Simulation summary

Formula, Space group, Functional, Result
CaRhIn5, P4/mmm, r²SCAN, average Bader volume per Ca atom 14.1 Å^3; average Bader volume per Rh atom 21.9 Å^3; average Bader volume per In atom 25.3 Å^3
V2Pd8Ag, C2/m, r²SCAN, D(EF) 0.76 per eV per atom
SrPbAc2O6, R3, r²SCAN, heat of formation -2.7 eV atom⁻¹
Mg14ZnGa, P-6m2, r²SCAN, average Bader volume per Mg atom 12.2 Å^3; average Bader volume per Zn atom 46.5 Å^3; average Bader volume per Ga atom 45.9 Å^3
Cu2Ge2AsP3, C2, r²SCAN, atomic volume 19 A^3/atom
Yb2RhRuO6, C2/m, r²SCAN, mean net atomic charge of Yb from Bader analysis 2.00 e; mean net atomic charge of Rh from Bader analysis 1.34 e; mean net atomic charge of Ru from Bader analysis 1.71 e; mean net atomic charge of O from Bader analysis -1.18 e
MgP4, P21/c, r²SCAN, second-order elastic constant C11 101 GPa; second-order elastic constant C12 40.8 GPa; second-order elastic constant C13 36.7 GPa; second-order elastic constant C22 107 GPa; second-order elastic constant C23 40.1 GPa; second-order elastic constant C33 135 GPa
Y4SiAsSe2, P2/m, r²SCAN, bare plasma frequency ωpl 3.76 eV; rms electron group velocity at EF 7.65 ×10⁵ m/s; electrical resistivity times electron MFP 26.7 ×10⁻¹⁶ Ω m²; smallest intraband plasma frequency 3.63 eV; largest intraband plasma frequency 3.83 eV; ρλ along the most favorable axis 25.7 ×10⁻¹⁶ Ω m²
SrMgZn2Ga, Imm2, r²SCAN, second-order elastic constant C11 70.9 GPa; second-order elastic constant C12 31.0 GPa; second-order elastic constant C13 43.0 GPa; second-order elastic constant C22 77.0 GPa; second-order elastic constant C23 36.8 GPa; second-order elastic constant C33 68.2 GPa
LaRu2Ge2B, P4/mmm, r²SCAN, B-site Vzz 1.67 ×10²¹ V/m²; asymmetry parameter of the electric field gradient at B 0.00; absolute value of eQV_zz/h at the boron nucleus 1.64 MHz; max. NQR freq. (B) 0.818 MHz
KLiY2O4, Cmcm, r²SCAN, hole effective mass along c 1.7 m0; hole effective mass along the a axis 5.9 m0; mh* along b 13 m0
CaCrO2Br, C2/m, r2SCAN+U, mh* along b 1.1 m0
Ra2CaSeO6, Fm-3m, r²SCAN, average Bader volume per Ra atom 24.6 Å^3; average Bader volume per Ca atom 11.3 Å^3; average Bader volume per Se atom 6.5 Å^3; average Bader volume per O atom 12.9 Å^3
Rb2CdCr2O8·2H2O, P-1, HSE06, computed direct band gap 4.21 eV; computed band gap with SOC 4.13 eV
Sc6InGa2, Immm, r²SCAN, unscreened Drude plasma energy 1.24 eV; minimum unscreened plasma energy over polarizations 1.14 eV; lowest plasmon frequency 13.52 eV; plasmonic FOM (−Re ε/Im ε) at 633 nm 0.22; fraction of incident sunlight absorbed by an opaque specimen 45 %; luminous transmittance of a 10 nm thick film 33 %
K3Pr(PO4)2, P21/m, r²SCAN, atomic volume 14 A^3/atom